First-principles data

SrPb<sub>2</sub>Te<sub>3</sub> in P-3m1, #164
functional: DFT (r2SCAN)
m<sub>e</sub>*: 0.20 m₀

KLiS in P-6m2, #187
functional: optPBE-vdW
m<sub>e</sub>*: 0.35 m₀